rev-vdW-DF2 gives a bilayer of GaSe-type In2SSe (S-In-In-Se from the bottom) midway between AbbA BccB and AbbA CaaC stacking (sites labeled bottom to top, uppercase for anions and lowercase for cations) (remark: not checked against measurements) an out-of-plane potential difference (top minus bottom, in vacuum) of 411.5 mV.
HSE06 gives the Sc_Zr-Ta_Zr complex in monoclinic O₂Zr (P2₁/c) (charge +1, spin 1/2, about C1 symmetry, nucleus: Sc with 7 O at 2.06 to 2.27 Å, part of the defect, 2.14 Å from the atom with the most spin) (remark: transition-metal guests' couplings missed their lab check) a scandium-45 isotropic hyperfine constant of -13.7 MHz and a ⁴⁵Sc dipolar hyperfine coupling constant T (A_∥ = a_iso + 2T) of 0.39 MHz.
PW6B95-D3(BJ)//ωB97X-D3(BJ) gives the formation of CoH(CH₂CHCH₂)(CH₃O)(CO)₂ from Co(CH₂CHCH₂)(CO)₂ and CH₃OH by gas-phase oxidative addition (remark: the same calculation in ωB97M-V missed its lab check on activation energies) an enthalpy barrier at 298 K with respect to the free reactants on the singlet potential energy surface of 139.4 kJ mol⁻¹.
r2SCAN gives an In atom (bonded to 6 O; 2.57 Å from the defect) at interstitial H (charge +1; as a hydroxyl; nearest metals In at 2.6 Å, In at 2.6 Å, In at 2.6 Å, In at 2.8 Å and In at 3.4 Å) in amorphous InZnO_x (In/Zn = 5/1) (remark: such values missed their lab check, which had only other elements; a learned potential made the glass) a ¹¹⁵In NMR quadrupolar coupling parameter C_Q of 105 MHz and a quadrupolar asymmetry parameter η_Q of 0.21.
r2SCAN predicts that chlorine substituting for oxygen in amorphous indium gallium zinc oxide (In:Ga:Zn = 1:3:6) (at an O site with original bond lengths of 1.82 and 1.83 Å (Ga–O) and 1.98 Å (Zn–O)) (remark: a learned potential made the glass; not checked against measurements; one site in one model; one of its charges may have a lower form; the ion has left its site, so it's more like an interstitial near a neutral vacancy; includes a lasting rearrangement of the glass) has a transition level ε(-1/+1) measured down from the CBM of -0.26 eV.
PBEsol at r2SCAN's lattice predicts that C on O's site next to interstitial H in HfO2 (Pca21) (charge +1, at a 3-fold site of O, C1 symmetry, local vibrational mode: the highest of 4, mainly a stretch of C-H) has a wave number within the harmonic approximation of 2925 1/cm.
r2SCAN+rVV10 predicts that a gain peak (mostly the Mo-N stretch of N bonded to Mo and Si) in the infrared difference spectrum (after less before, reacting groups only, field normal to the surface, 20 cm-1 line width) of the step N-MoF5* + N2H4 → N-MoF4(NHNH2)* + HF (earlier: MoF6 binds at N-H and loses F as HF; one surface proton had also moved) on (0001)-oriented β-Si₃N₄ with 6.0 NH₂ and 6.0 NH surface species per nm² (1.5 nm² surface cell) (remark: such values missed their lab check in r2SCAN+rVV10; the product may have lower forms) has a wave number (harmonic) of 1091 1/cm.
r2SCAN on HSE06 geometries predicts that N_B in c-BN (charge -1, spin 1/2, about Cs symmetry, nucleus: N with 2 N at 1.43 Å, part of the defect, 1.9 Å from the atom with the most spin) (remark: in a test radical the isotropic part was over 25% off the all-electron value) has a ¹⁴N isotropic hyperfine coupling constant of 297 MHz and a dipolar hyperfine coupling T of ¹⁴N (A∥ = A_iso + 2T) of 19.0 MHz.
TASK on r2SCAN geometries gives InP (F-43m) with Sc on 3.12% of the In sites (6.1×10²⁰ cm⁻³) (periodic array of neutral dopants, at the undoped r2SCAN+rVV10 lattice, no spin-orbit coupling) (remark: not checked against measurements) a root-mean-square matrix element for electron scattering by dopants, multiplied by the cell volume, at wavevector transfer 0.93 Å⁻¹ and 0.90 eV from the band edge of 89 eV Å³.
HSE06 on r2SCAN geometries predicts that a Ga atom (bonded to 4 O; 2.91 Å from the defect) at an O vacancy with one H 2.1 Å away (charge -1; as H on metal; the missing O was bonded to 2 In and 1 Ga; the metals nearest to the vacant site are Ga at 1.6 Å, In at 2.0 Å, In at 2.2 Å, In at 3.7 Å and Ga at 3.7 Å) in amorphous In-Ga oxide (In:Ga = 1:1) (remark: such values missed their lab check; a learned potential made the glass; it may ionize in a larger cell; metals trap two of the electrons, and in HSE06 such forms are almost never as stable as charge +1) has a ⁷¹Ga NMR quadrupolar coupling parameter C_Q of 19.8 MHz.
PBEsol gives a single Ti adatom at a B step (with a triangular microfacet) of Os(0001) a ΔE(terrace → step foot) of -0.635 eV.
r2SCAN ΔSCF on r2SCAN+rVV10 geometries predicts that a Si atom (in C2H6ClSi; bonded to 2 C and Cl, and to Si of the surface) of reacted SiMe2Cl2 (split into C2H6ClSi (on Si and Ti) and Cl (on Ti)) on bare C54-TiSi2(001) (coverage 0.64 per nm²) (remark: not checked against measurements; the thin slab distorts; the surface is metastable, as it has a lower form; other products may be lower) has a core-level Si 2p3/2 binding-energy shift (relative to Si bonded to 2 C and 2 Cl in gaseous SiMe2Cl2, after adding the adsorbate-free surface's work function) of -3.41 eV, an initial-state part of the Si 2p3/2 shift (relative to Si bonded to 2 C and 2 Cl in gaseous SiMe2Cl2, after adding the adsorbate-free surface's work function) of -0.72 eV and a final-state (screening) part of the Si 2p3/2 shift (relative to Si bonded to 2 C and 2 Cl in gaseous SiMe2Cl2, after adding the adsorbate-free surface's work function) of -2.69 eV.
r2SCAN gives an O atom (bonded to 3 Ga; 2.78 Å from the defect) at an O vacancy holding one H (charge +1; as H on metal; the missing O was bonded to 1 In and 2 Ga; nearest metals Ga at 2.1 Å, In at 2.5 Å, Ga at 2.6 Å, Ga at 3.2 Å and Ga at 3.4 Å) in In-Ga-Zn oxide (amorphous, 1:4:1 metal atomic ratio) (remark: not checked against measurements; a learned potential made the glass; without the cell's charged background, about 0.2 eV higher per unit of positive charge; with the core hole its sign may differ) an initial-state chemical shift of the O 1s binding energy from its mean in the defect-free film of -0.24 eV and an O 1s binding energy shift in the initial-state approximation, relative to the same atom without the defect of 0.12 eV.
binary-encounter-Bethe (BEB) theory on G0W0 levels//ωB97X-D3(BJ) predicts that gaseous Al(NCO) (name: (isocyanato)aluminium) (remark: not checked against measurements) has a total electron-impact ionization cross section at 70 eV of 7.95 Å², a total electron-impact ionization cross section at 100 eV of 7.70 Å², a total electron-impact ionization cross section at 200 eV of 6.12 Å², a total electron-impact ionization cross section at 500 eV of 3.62 Å² and a total electron-impact ionization cross section at 1000 eV of 2.20 Å².
HSE06 predicts that the Ga_Al-V_O complex in theta-Al₂O₃ (C2/m) (ground-state configuration in each charge state) (remark: not checked against measurements) has a relaxation volume ΔV_rel of the 0 charge state of -0.1 Å^3, a biaxial strain coefficient of the formation energy, (001) plane, tensile strain positive, charge state q = 0 of 37 meV/% and a ∂E_form/∂ε for [100] uniaxial loading with free lateral relaxation, tensile strain positive, charge 0 of -38 meV/%.
r2SCAN+rVV10 predicts that the band of the bend of OH bonded to Si (mixed with the Si-O stretch of OH bonded to Si; one mode per cell) at the reacting site before the step O-HfCl3* + MeOH → O-HfCl2(OMe)* + HCl (earlier: HfCl4 binds at O-H and loses Cl as HCl) on α-cristobalite SiO₂(101) surface with 4.9 single silanol groups per nm² (1.6 nm² surface cell) (remark: not checked against measurements) has an infrared intensity I_⊥ (per cell, field perpendicular to the surface plane) of 49 km/mol.
r2SCAN with half a core hole gives an O atom (neighbours Ga at 1.85 Å (which has 4 O), Zn at 1.96 Å (4 O), In at 2.21 Å (6 O)) in In-Ga-Zn oxide (amorphous, 1:2:1 metal atomic ratio) (undefected host, quenched structure no. 7, broadening width 1 eV, energies corrected to reproduce the experimental peak in ZnO) (remark: such values missed their lab check; a learned potential made the glass) an oxygen K-edge XAS onset (0.25 Mb cross-section threshold) of 532.16 eV, an E_centroid (O K-edge XAS, 528–548 eV) of 538.44 eV, an O K-edge NEXAFS peak position (1st of 2) of 534.6 eV and an O K-edge NEXAFS peak energy (2nd peak out of 2) of 537.0 eV.
optB88-vdW//rev-vdW-DF2 predicts that Mo(NH₂)I₄* → Mo(NH)I₄* + H* on the Mo/N-terminated β-Mo₂N(001) surface (remark: this method puts whole depositions too far uphill; close to its periodic image, so may depend on the cell's size; a pose with a barely broken bond is lower) has a reaction energy at infinite separation of the adsorbed species of 0.31 eV.
HSE06 + one-dimensional multiphonon theory predicts that Oᵢ in β-Ga₂O₃ (μ_tot(q = +1) = 1 μB, μ_tot(q = 0) = 0 μB) (remark: other routes probably dominate; depends on where the coupling is taken; such values missed their lab check badly, and real capture can be far faster) has a σ_n(T = 300 K) for direct multiphonon capture of an electron at a defect of charge +1 of 1.9e-15 cm², a σ_n(T = 150 K) for direct multiphonon capture of an electron at a defect of charge +1 of 9.1e-16 cm², a σ_n(T = 450 K) for direct multiphonon capture of an electron at a defect of charge +1 of 3.4e-15 cm², an electron capture coefficient C_n at 300 K by direct multiphonon capture, initial charge state +1 of 4.2e-08 cm³/s and a thermal activation energy of σ_n near 300 K, electron capture at q = +1 of 0.04 eV.
HSE06 ΔSCF on r2SCAN+rVV10 geometries gives a C atom (in C2H6Ga; bonded to 3 H and Ga; one of 2 alike) of the adsorbed product of the step Ge-H* + GaMe3 → Ge-GaMe2* + CH4 on dimerized Ge(100) (2×1) with a monolayer of H, one on each dimer atom (coverage 0.78 × 10¹⁴ cm⁻²) (remark: its lab check passed, but had no case like this; the product may have lower forms) a C 1s core-level binding energy (CLBE, from the surface's pre-adsorption vacuum level, aligned to one measured peak) of 288.42 eV.
r2SCAN predicts that Ti_La in hexagonal La₂O₃ (μ_tot(q = +2) = 1 μB, μ_tot(q = +1) = 0 μB) (remark: one charge would lose its carrier to a band; such values missed their lab check) has an effective phonon energy at charge +2, +2/+1 configuration coordinate of 17 meV, an E_rel (q = +1, from the q = +2 geometry) of 0.87 eV, a dimensionless Huang–Rhys coupling constant S for the defect relaxing in charge state +1 from its charge +2 geometry of 29, an effective phonon energy at charge +1, +2/+1 configuration coordinate of 24 meV and a luminescence band width at 0 K for capture of an electron by the defect with charge +2 of 0.45 eV.
ωB97M-V/SMD//B3LYP-D4 predicts that the wet step in which water, helped by H₃PO₄, hydrolyses the Si-O bond of Si(CH₃)₃-OSi(OH)₃ (silylated oxide or low-k film cluster model) in aqueous solution (direct reaction in 1 M etchant without forming an adduct, 3 extra explicit solvent waters) (remark: this method missed its lab check) has a reactant-complex free energy at 25 °C, referenced to the free reactants of 24.3 kJ mol⁻¹.
HSE06 predicts that interstitial hydrogen near the interfaces of a ZrO₂/SiO₂ bilayer dielectric on Si(001) (0.7 Å on the SiO₂ side of interface 2, the first interface of SiO₂ with ZrO₂, bonds to 1 O (q = +1), to 2 Zr (q = -1)) (remark: one site in one model; one charge is only metastable; the H stays a proton, with its electrons on the stack's own atoms; this method missed its lab check; includes rebonding) has a ΔQ (+1/0) of 11.7 amu^½ Å.
RPBE predicts that hexagonal OZn (P6₃mc) (hexagonal wurtzite, one-dimensional strain perpendicular to (0001), lateral cell dimensions kept constant) has a σ_true (tension, ε = 1.2%) of 2.21 GPa, a σ_true (tension, ε = 3%) of 5.47 GPa, a σ_true (tension, ε = 6%) of 10.5 GPa, a σ_true (tension, ε = 9%) of 14.5 GPa, a σ_true (tension, ε = 10.5%) of 15.7 GPa and a σ_true (tension, ε = 11.1%) of 15.7 GPa.